First-principles data

Formula; System; Theory; Remark; Result
molecular H2 trapped interstitially in an amorphous In/Ga/Zn oxide, In:Ga:Zn = 2:2:1; EF = EC, H2 gas reference; DFT-HSE06; "a learned potential made the glass; not checked against measurements"; SD of ΔEf over void-adjacent sites (q = 0, no H2 dissociation) 0.13 eV
molecular O2 trapped interstitially in an amorphous In/Ga/Zn oxide, In:Ga:Zn = 3:1:1; EF = EC, O2 gas reference; DD-PBE0; "a learned potential made the glass; not checked against measurements, and a related check on crystals missed; without dispersion"; "std. dev. of E_form over sites bordering voids at charge 0 0.30 eV; std. dev. of E_form over sites bordering voids at charge -1 0.35 eV; std. dev. of E_form over sites bordering voids at charge -2 0.32 eV"
an interstitial H2 molecule in amorphous Ga-Zn oxide (Ga:Zn = 1:5); Fermi level at the conduction band minimum, against H2 gas; DD-PBE0; "a learned potential made the glass; not checked against measurements"; SD of ΔEf over void-adjacent sites (q = 0, no H2 dissociation) 0.09 eV
molecular N2 trapped interstitially in an amorphous In/Ga/Zn oxide, In:Ga:Zn = 1:3:2; EF = EC, N2 gas reference; DFT-HSE06; "a learned potential made the glass; not checked against measurements; without dispersion"; std. dev. of E_form over sites bordering voids at charge 0 0.33 eV
interstitial N2 molecule in a-InGaO with In:Ga = 2:1; EF = EC, N2 gas reference; DD-PBE0; "a learned potential made the glass; not checked against measurements; without dispersion"; std. dev. of E_form over sites bordering voids at charge 0 0.63 eV
an interstitial O2 molecule in amorphous In-Zn oxide (In:Zn = 1:1); Fermi level at the conduction band minimum, against O2 gas; DFT-HSE06; "a learned potential made the glass; not checked against measurements, and a related check on crystals missed; without dispersion"; "std. dev. of E_form over sites bordering voids at charge 0 0.63 eV; std. dev. of E_form over sites bordering voids at charge -1 0.29 eV; std. dev. of E_form over sites bordering voids at charge -2 0.19 eV"
molecular N2 trapped interstitially in an amorphous In/Ga/Zn oxide, In:Ga:Zn = 2:3:1; EF = EC, N2 gas reference; HISS; "a learned potential made the glass; not checked against measurements; without dispersion"; std. dev. of E_form over sites bordering voids at charge 0 0.50 eV
one added water molecule (whole or as two hydroxyls) in amorphous In-Ga-Zn oxide (In:Ga:Zn = 3:1:2); Fermi level at the conduction band minimum, against water vapour; HISS; "a learned potential made the glass; not checked against measurements, and a related check on crystals missed; without dispersion"; "standard deviation over sites beside voids of the formation energy (charge 0, as two hydroxyls) 0.58 eV; standard deviation over sites beside voids of the formation energy (charge 0, as a whole molecule) 0.22 eV"
interstitial H2 molecule in a-GaZnO with Ga:Zn = 5:1; EF = EC, H2 gas reference; HSE06 (relaxed in HSE06); "a learned potential made the glass; not checked against measurements"; SD of ΔEf over void-adjacent sites (q = 0, no H2 dissociation) 0.13 eV
an interstitial N2 molecule in amorphous In-Ga-Zn oxide (In:Ga:Zn = 2:1:2); Fermi level at the conduction band minimum, against N2 gas; DFT-HSE06; "a learned potential made the glass; not checked against measurements; without dispersion"; std. dev. of E_form over sites bordering voids at charge 0 0.50 eV
interstitial H2 molecule in a-GaZnO with Ga:Zn = 1:1; EF = EC, H2 gas reference; DFT-r2SCAN; "a learned potential made the glass; not checked against measurements"; SD of ΔEf over void-adjacent sites (q = 0, no H2 dissociation) 0.11 eV
interstitial H2 molecule in a-InZnO with In:Zn = 1:3; EF = EC, H2 gas reference; HSE06 (relaxed in HSE06); "a learned potential made the glass; not checked against measurements"; SD of ΔEf over void-adjacent sites (q = 0, no H2 dissociation) 0.24 eV
one added water molecule (whole or as two hydroxyls) in amorphous In-Zn oxide (In:Zn = 5:1); Fermi level at the conduction band minimum, against water vapour; DFT-r2SCAN; "a learned potential made the glass; not checked against measurements, and a related check on crystals missed; without dispersion"; "standard deviation over sites beside voids of the formation energy (charge 0, as two hydroxyls) 0.31 eV; standard deviation over sites beside voids of the formation energy (charge 0, as a whole molecule) 0.41 eV"
interstitial N2 molecule in a-InGaO with In:Ga = 1:2; EF = EC, N2 gas reference; DD-PBE0; "a learned potential made the glass; not checked against measurements; without dispersion"; std. dev. of E_form over sites bordering voids at charge 0 0.40 eV
an interstitial H2 molecule in amorphous In-Ga-Zn oxide (In:Ga:Zn = 1:3:6); Fermi level at the conduction band minimum, against H2 gas; DD-PBE0; "a learned potential made the glass; not checked against measurements"; SD of ΔEf over void-adjacent sites (q = 0, no H2 dissociation) 0.11 eV
interstitial N2 molecule in a-InGaO with In:Ga = 1:1; EF = EC, N2 gas reference; DFT-r2SCAN; "a learned potential made the glass; not checked against measurements; without dispersion"; std. dev. of E_form over sites bordering voids at charge 0 0.49 eV